Calculated properties

An In atom (neighbours O at 2.13, 2.16, 2.18, 2.20, 2.24 and 2.42 Å; nearest metal Zn at 3.27 Å; 3.95 Å from the defect) at an O vacancy holding one H (charge 0; as H on metal; the missing O was bonded to 2 In and 1 Ga; nearest metals Ga at 1.7 Å, In at 2.6 Å, Ga at 2.9 Å, Zn at 3.2 Å and Ga at 3.5 Å) in InGaZnO4 (amorphous, low density, 5.53 g/cm³) was studied in LAK on r²SCAN geometries (remark: not checked against measurements; a learned potential made the glass; it may ionize in a larger cell; the isotropic part lacks core polarization; this form is never the stable one in HSE06), where its ¹¹⁵In hyperfine tensor average (A_xx + A_yy + A_zz)/3 equals 130 MHz, its smallest-magnitude eigenvalue of the In-115 hyperfine matrix equals 127 MHz, its intermediate-magnitude principal value of the ¹¹⁵In hyperfine tensor equals 128 MHz and its largest-magnitude principal value of the ¹¹⁵In hyperfine tensor equals 134 MHz.